r2SCAN+rVV10 gives trigonal GaIn3Se2Te2 (P3m1) (-3% axial strain in the [1-100] direction) a calculated E_g^dir of 0.882 eV. PBEsol gives monoclinic HgMg2Te4Zn (Cm) a bulk elastic modulus of 40 GPa.